First-principles data

r2SCAN+rVV10 run on Cs2P4S11 (space group C2, no. 5) finished: density = 2.75 g/cm3, energy above the lowest-energy combination of other phases = 1 meV atom⁻¹, cohesive energy of the solid = 3.50 eV/atom
r2SCAN+rVV10 run on Cu2OCl2 (space group Fddd, no. 70) finished: density = 4.18 g/cm3, energy above the lowest-energy combination of other phases = 8 meV atom⁻¹, cohesive energy of the solid = 3.54 eV/atom; vs lab value: density 4080 kg/m³
DFT-r2SCAN run on LiCa4SnGe2 (space group I4/mcm, no. 140) finished: density = 3.23 g/cm3, cohesive energy of the solid = 3.30 eV/atom, total density of states (TDOS) at EF = 0.59 per eV per atom
r2SCAN+rVV10 run on MgI2 (space group R-3m, no. 166) finished: density = 4.48 g/cm3, energy above the lowest-energy combination of other phases = -654 meV atom⁻¹, cohesive energy of the solid = 2.80 eV/atom; vs lab value: MgI2 (P-3m1): cohesive energy 2.52 eV per atom (heats of formation); MgI2 (hexagonal, P-3m1): density 4.43 g/cm³
DFT-r2SCAN run on Mg2TiO4 (space group Pnma, no. 62) finished: density = 3.41 g/cm3, energy above the lowest-energy combination of other phases = 68 meV atom⁻¹, cohesive energy of the solid = 5.88 eV/atom; vs lab value: Mg2TiO4 (cubic, Fd-3m): density 3520 kg/m³
r2SCAN+U run on Li5V4O9 (space group Cm, no. 8) finished: density = 4.09 g/cm3
r2SCAN+U run on Ti2F5 (space group C2/c, no. 15) finished: density = 3.31 g/cm3
r2SCAN+rVV10 run on Be3O(BO3)Br (space group C2, no. 5) finished: density = 2.40 g/cm3, energy above the lowest-energy combination of other phases = 86 meV atom⁻¹, cohesive energy of the solid = 5.97 eV/atom
DFT-PBE run on Nb4O3 (space group Pm-3m, no. 221) finished: density = 8.16 g/cm3, energy above the lowest-energy combination of other phases = 452 meV atom⁻¹, cohesive energy of the solid = 6.61 eV/atom, total density of states (TDOS) at EF = 0.51 per eV per atom
DFT-PBE run on YSi (space group Fm-3m, no. 225) finished: density = 3.95 g/cm3, energy above the lowest-energy combination of other phases = 385 meV atom⁻¹, cohesive energy of the solid = 4.85 eV/atom, total density of states (TDOS) at EF = 0.89 per eV per atom; vs lab value: YSi (BCr type, Cmcm): density 4.54 g/cm³
DFT-r2SCAN run on PbAcNi2O6 (space group Fm-3m, no. 225) finished: density = 9.44 g/cm3, cohesive energy of the solid = 4.96 eV/atom, total density of states (TDOS) at EF = 0.381 per eV per atom
DFT-r2SCAN run on CsTaS3 (space group Pna21, no. 33) finished: density = 4.47 g/cm3, cohesive energy of the solid = 4.87 eV/atom
r2SCAN+U+rVV10 run on Mn2SbBr (space group P-3m1, no. 164) finished: density = 5.06 g/cm3
r2SCAN+U run on LiFeO2 (space group P41212, no. 92) finished: density = 3.42 g/cm3, energy above the lowest-energy combination of other phases = 26 meV atom⁻¹; vs lab value: LiFeO2 (cubic, Fm-3m): density 4.368 g/cm³ (single crystal)
r2SCAN+rVV10 run on LiPdAuZn (space group I4/mmm, no. 139) finished: density = 11.09 g/cm3, cohesive energy of the solid = 3.38 eV/atom, total density of states (TDOS) at EF = 0.24 per eV per atom
DFT-r2SCAN run on Li4Pd3O8 (space group R-3m, no. 166) finished: density = 5.45 g/cm3, energy above the lowest-energy combination of other phases = 135 meV atom⁻¹, cohesive energy of the solid = 3.87 eV/atom
DFT-r2SCAN run on Ba2GaO3Cl (space group P4/nmm, no. 129) finished: density = 5.72 g/cm3, energy above the lowest-energy combination of other phases = 51 meV atom⁻¹, cohesive energy of the solid = 5.05 eV/atom
DFT-r2SCAN run on double perovskite Ba2YReO6 finished: density = 7.29 g/cm3, energy above the lowest-energy combination of other phases = -24 meV atom⁻¹, cohesive energy of the solid = 6.20 eV/atom, total density of states (TDOS) at EF = 0.42 per eV per atom
DFT-r2SCAN run on TmMn6Al6 (space group Imm2) finished: density = 5.48 g/cm3, energy above the lowest-energy combination of other phases = 31 meV atom⁻¹, total density of states (TDOS) at EF = 0.47 per eV per atom
DFT-r2SCAN run on Ba2PCl (space group R-3m, no. 166) finished: density = 3.98 g/cm3, energy above the lowest-energy combination of other phases = -53 meV atom⁻¹, cohesive energy of the solid = 4.16 eV/atom; vs lab value: density 4.01 g/cm³ (anti-α-NaFeO2 type)
DFT-PBE run on LuAlB8 (space group Cmmm, no. 65) finished: density = 4.88 g/cm3, energy above the lowest-energy combination of other phases = 202 meV atom⁻¹, cohesive energy of the solid = 5.86 eV/atom, total density of states (TDOS) at EF = 0.16 per eV per atom
r2SCAN+U run on KMn2F7 (space group C2/c, no. 15) finished: density = 3.10 g/cm3, energy above the lowest-energy combination of other phases = 6 meV atom⁻¹
DFT-r2SCAN run on LiCaNiF6 (space group C2/c, no. 15) finished: density = 3.42 g/cm3, energy above the lowest-energy combination of other phases = 11 meV atom⁻¹, cohesive energy of the solid = 4.51 eV/atom
DFT-PBE run on YNi3 (space group R-3m) finished: density = 7.58 g/cm3, energy above the lowest-energy combination of other phases = -5 meV atom⁻¹, cohesive energy of the solid = 5.02 eV/atom, total density of states (TDOS) at EF = 1.18 per eV per atom
DFT-PBE run on Cs2AgBiCl6 double perovskite (space group Fm-3m) finished: density = 4.02 g/cm3, energy above the lowest-energy combination of other phases = -7 meV atom⁻¹, cohesive energy of the solid = 2.90 eV/atom
DFT-r2SCAN run on Ba2NiCoO5 (space group I41md, no. 109) finished: density = 5.54 g/cm3, energy above the lowest-energy combination of other phases = 153 meV atom⁻¹, cohesive energy of the solid = 4.97 eV/atom
DFT-r2SCAN run on Lu2TaNbO8 (space group P2, no. 3) finished: density = 8.80 g/cm3, energy above the lowest-energy combination of other phases = 3 meV atom⁻¹, cohesive energy of the solid = 7.29 eV/atom
r2SCAN+rVV10 run on Ba4AgBiTe2 (space group I4/mmm, no. 139) finished: density = 5.36 g/cm3, cohesive energy of the solid = 3.82 eV/atom
DFT-r2SCAN run on CaZr2CN2 (space group P-3m1, no. 164) finished: density = 5.49 g/cm3, energy above the lowest-energy combination of other phases = 25 meV atom⁻¹, cohesive energy of the solid = 6.60 eV/atom, total density of states (TDOS) at EF = 0.06 per eV per atom
r2SCAN+rVV10 run on 1T-Li2MnO2 finished: density = 3.72 g/cm3, cohesive energy of the solid = 4.44 eV/atom
r2SCAN+rVV10 run on KCu2TaSe4 (space group Ama2, no. 40) finished: density = 5.44 g/cm3, energy above the lowest-energy combination of other phases = -2 meV atom⁻¹, cohesive energy of the solid = 4.37 eV/atom
r2SCAN+U run on NdCrO3 (space group Pnma) finished: density = 7.02 g/cm3, energy above the lowest-energy combination of other phases = -118 meV atom⁻¹; vs lab value: density 7.088 g/cm³ (perovskite, from unit-cell volume)